Computed values

Compound	Space group	System	Functional	Remark	Result
O-vacancy defect in a-In-Sn-Zn-O of metal composition In:Sn:Zn = 4:1:1 (atomic)	-	Fermi level at the conduction band minimum (CBM), statistics over 21 possible electron trap sites	DFT (r2SCAN)	a learned potential made the glass; not checked against measurements	percentage of sites with q = +2 as the lowest-energy charge state 100 %
Be-doped tetragonal (P42/nmc) Hf$_{0.5}$Zr$_{0.5}$O$_2$ with Be on 3.12% of cation sites and compensating vacancies on 1.56% of O sites	-	coherent with the (001) plane of the polar phase at -2% biaxial strain, in its own most stable orientation, one SQS supercell (Zr$_{16}$Hf$_{15}$BeO$_{63}$)	r²SCAN+rVV10	-	average bond length l$_{av}$ of Be 1.658 angstrom
FeF$_3$(01$\bar{1}$2) at its fivefold site	-	reaction FeCl* + 2 F* → Fe vacancy + FeF2Cl(g) at a top Fe atom (originally bonded to 5 F), simulation cell with a 1.33 nm² cross-section parallel to the surface	rev-vdW-DF2//r²SCAN+rVV10	not checked against measurements; a state may be metastable	energy to desorb the etch product 3.62 eV
tantalum heminitride (Ta$_2$N)	P$\bar{3}$1m, No. 162	Os$_{i}$	RPBE on r²SCAN geometries	not checked against measurements	E$_{sol}$(Os) vs. bulk Os 6.04 eV
amorphous gallium-zinc oxide (5:1 Ga:Zn)	-	Ga atom (bonded to 4 O at 1.81 to 1.86 Å), quenched structure 3, no defects	r²SCAN with semicore states	such values missed their lab check; a learned potential made the glass	C_Q(⁷¹Ga) 13.7 MHz
monolayer PtSe2 on a polar monolayer of CuBiP2S6	-	√3×√3 on 1×1 cells, rotated by 30°, the polar layer strained to fit, the polar layer's dipole towards PtSe2, which lies on its side with the Cu	optB86b-vdW	not checked against measurements	computed energy gap 1.18 eV
perovskite-phase CaTiO$_3$ with 1 magnesium and 2 niobium co-substituted for titanium in every 8 formula units	-	0 K clamped monodomain response, lowest-energy atomic arrangement found, zero-stress geometry in P1, axes a$_{pc}$ ≤ b$_{pc}$ ≤ c$_{pc}$	r²SCAN+rVV10 with PBEsol's Born charges and ε∞	this method missed its lab check; the cell is polar, so this may be a frozen ferroelectric's response; r2SCAN+rVV10 overestimates undoped CaTiO3's permittivity	large-signal ε$_r$ (E ∥ b, ±1 MV/cm) 140; induced polarization ΔP$_b$ at 1 MV/cm (E ∥ b, polarity with the weaker response) 10.56 μC cm⁻²; energy storage density at 1 MV/cm along b, in the stiffer direction 4.39 J/cm³; field-induced polarization at 1 MV/cm along b in the softer sense 14.10 μC cm⁻²; stored energy density at 1 MV/cm along the b axis for the softer field polarity 4.45 J/cm³
SiO2 on Si0.75Ge0.25(001) strained to Si	-	Ge atom (bonded to 3 Si at 2.34 to 2.38 Å and 1 Ge at 2.42 Å; 2.4 Å from the defect's centre; 4.8 Å into the Si0.75Ge0.25 from the interface) at a Si vacancy (charge -1; spin moment 1 μB; 3.4 Å into the Si0.75Ge0.25 from the interface) in a stack	PBEsol ΔSCF on HSE06 geometries	atoms' shifts narrowly missed their lab check; one small model of the interface; the alloy is an ordered stand-in; atoms move off their sites; a bond of the stack has broken; the defect has rebonded away from its first site	initial-state term of the Ge 2p XPS chemical shift, measured from the mean peak position within the Si$_{0.75}$Ge$_{0.25}$ layer of the defect-free model -0.42 eV; core-hole relaxation part of the Ge 2p chemical shift with respect to the mean line inside the defect-free Si$_{0.75}$Ge$_{0.25}$ -0.01 eV
perovskite BaTiO$_3$/BaSnO$_3$ (111) superlattice	-	layer thicknesses of 3 and 1 cation planes, stress-free C2 structure	r²SCAN+rVV10	not checked against measurements	maximum displacement of oxygen atoms from their ideal sites 0.07 angstrom
gallium monoarsenide (GaAs)	F$\bar{4}$3m, No. 216	As vacancy at the As core of the vacancy-type Frank partial dislocation, partial with b = 1/3⟨111⟩ bounding a (111) stacking fault, ξ ∥ ⟨110⟩, lowest-energy core of those found, 1 defect per 16.0 Å of line length	HSE06 on r²SCAN geometries	not checked against measurements; includes the potential of a charged line, which depends on the cell	charge transition level ε(+1/0) at the dislocation core, relative to the bulk VBM 0.76 eV; charge transition level ε(0/-1) at the dislocation core, relative to the bulk VBM 0.92 eV
polar Pca2₁ phase of HfO$_2$ with 6.25 cat.% Ca and compensating vacancies on 3.12% of O sites	-	(001) film, -2% biaxial strain, one Hf$_{30}$Ca$_2$O$_{62}$ SQS	r²SCAN+rVV10	-	Bader charge of Ca (average) 1.57 e; Bader charge of O (average) -1.36 e
amorphous In-Ga-Zn oxide (In:Ga:Zn = 3:1:2)	-	In atom (bonded to 5 O; 3.73 Å from the defect) at an O vacancy (charge +2; the missing O was bonded to 2 In and 1 Zn; nearest metals Zn at 2.2 Å, In at 2.6 Å, In at 2.6 Å, Zn at 2.9 Å and In at 3.1 Å)	HSE06 on r²SCAN geometries	such values missed their lab check, which had only other elements; a learned potential made the glass	indium-115 quadrupolar coupling C_Q 108 MHz
Si0.5Ge0.5(100), with OH on each dimer's Si and H on its Ge, on alternate sides of the row	-	band of the Ge-H stretch of GeH bonded to three Si (one mode per cell) at the reacting site after the step O-H* + HfCl4 → O-HfCl3* + HCl, 1.2 nm² cell	r²SCAN+rVV10	not checked against measurements; one random arrangement of the alloy; the product may have lower forms	infrared intensity per cell for polarization perpendicular to the surface 16 km/mol
SiClI surface species on NiSi(010) with Ni and Si in the outermost layer (axis lengths b < a < c)	-	-	optB88-vdW//rev-vdW-DF2	the same calculation in rev-vdW-DF2 missed its lab check	formation energy relative to HCl(g), SiH$_4$(g), HI(g) and H$_2$(g) -3.06 eV
SiH$_3$CH$_3$* splitting into CH$_3$* and SiH$_3$* on the (112) facet of tetragonal MoSi$_2$, Si-terminated, with 8.1 Cl per nm² preadsorbed	-	1.24 nm² of surface per periodic cell	optB88-vdW//rev-vdW-DF2	the same calculation in rev-vdW-DF2 missed its lab check on clean surfaces' barriers; the surface itself rearranges; the layer rearranges into a higher form than its reference, and a lower one may exist; the layer has a lower arrangement that the search missed; may include a further rebuilding of the surface	transition-state energy relative to the separately adsorbed products 1.79 eV
c-boron nitride	-	nearest-neighbor C$_{B}$–Va$_{B}$ pair, charge -1, spin 1/2, about Cs symmetry, nucleus: B with 4 N at 1.48 to 1.60 Å, 3.05 Å from the atom with the most spin, mean of 2 alike	DD-PBE0 on HSE06 geometries	-	isotropic hyperfine parameter a for ¹¹B -3.21 MHz; dipolar hyperfine coupling T of ¹¹B (A∥ = a$_{iso}$ + 2T) 0.66 MHz; nuclear quadrupole coupling constant of ¹¹B -1.22 MHz; Voronoi atomic spin population ρ -0.002 electrons
TiSi	Pnma	Mn migration by the vacancy mechanism, on Ti's site, paired with a vacancy of Ti, axes b < c < a	PBEsol on r²SCAN geometries	not checked against measurements; activation energies built on it missed their lab check	activation energy for migration in the [010] direction 3.18 eV; E$_m$ (3D), upper bound 3.67 eV; highest saddle-point energy for solute jumps, relative to the most stable solute–vacancy pair 2.25 eV
2H-WS2 (P63/mmc) with F on 6.25% of the S sites (2.3×10²¹ cm⁻³)	-	bulk layered crystal, periodic array of neutral dopants, at the undoped r2SCAN+rVV10 lattice, site symmetry m, no spin-orbit coupling	HSE06 on r²SCAN+rVV10 geometries	not checked against measurements; another form is close in energy, and other methods may prefer it; other states lie between the host-like edges	computed ΔE$_g$ on doping (host-like band edges) 0.038 eV; computed occupied–unoccupied gap of the doped cell on the sampled k-grid 1.112 eV
Al$_8$Mo$_3$	C2/m, No. 12	Mo$_{i}$, β = 101°	RPBE	the same calculation in r2SCAN missed its lab check on diffusion in compounds; its lowest form is Mo on Al's site plus Al interstitial; a lower path may exist; the path runs obliquely to this direction	activation energy for migration along [001] 0.85 eV; activation energy for diffusion along c (formation + migration), stoichiometric crystal at 300 °C 5.84 eV; E$_{TS}$ for migration along [001], with the unreconstructed defect as the energy zero 0.59 eV
the reaction Sc(N(CH3)2)3* → Sc(N(CH3)2)2* + N(CH3)2* on Al/Sc-terminated Al3Sc(111) precovered with 6.9 CH3 per nm²	-	2.03 nm² cell	optB88-vdW//rev-vdW-DF2	the same calculation in rev-vdW-DF2 missed its lab check on clean surfaces' barriers; getting through the layer probably has a higher barrier	energy barrier for the surface reaction from the adsorbed initial state 0.94 eV; saddle-point energy with respect to the gaseous reactant -0.55 eV
diamond-cubic germanium	Fd$\bar{3}$m, No. 227	Co$_{Ge}$, at the measured lattice, charge 0, spin 1/2, about C3v symmetry, nucleus: Ge with 4 Ge at 2.44 to 2.45 Å, 6.17 Å from the atom with the most spin, mean of 3 alike	DD-PBE0 on HSE06 geometries	may be spin-contaminated; the isotropic part lacks core polarization	isotropic ⁷³Ge hyperfine constant -12.7 MHz; ⁷³Ge axial hyperfine parameter b (defined by A∥ = a + 2b) -0.52 MHz
surface step chd* → cyclo[CH$_2$CHCHCHCHCH]* + H* on the Ru(0001) surface carrying 4.9 preadsorbed C$_2$H$_5$ per nm²	-	1.02 nm² cell, chd: 1,3-cyclohexadiene	RPBE//rev-vdW-DF2	the layer has a lower arrangement that the search missed; the layer rearranges into a higher form than its reference, and a lower one may exist; the search may have missed a lower arrangement of the layer; the reactant is unbound in this method, so this means little	energy barrier for the surface reaction from the adsorbed initial state 0.35 eV
hexagonal lanthanum(III) oxide	-	nearest-neighbor N$_{O}$–Si$_{La}$ pair, charge +3, spin 1/2, on the O site with 4 La at a mean 2.39 Å, about C1 symmetry, nucleus: La with 6 O at 2.30 to 2.71 Å and 1 N at 2.71 Å, 2.71 Å from the atom with the most spin	DD-PBE0 on HSE06 geometries	the isotropic part lacks core polarization	isotropic part of the ¹³⁹La hyperfine tensor -9.12 MHz; anisotropic HF constant b of ¹³⁹La (defined by A∥ = a + 2b) 2.81 MHz
P21/c Hf$_{0.5}$Zr$_{0.5}$O$_2$ with 12.5% of the cations replaced by Eu, charge-balanced by O vacancies at 3.12% site concentration	-	stress-free, Hf$_{14}$Zr$_{14}$Eu$_4$O$_{62}$ SQS supercell, one configuration	hybrid DFT (HSE06)	-	mean static k value at fixed strain 18.3; lowest principal clamped static permittivity ε^S 15.9; intermediate principal value of the clamped static dielectric tensor 18.7; largest principal static ε$_r$ at constant strain 20.3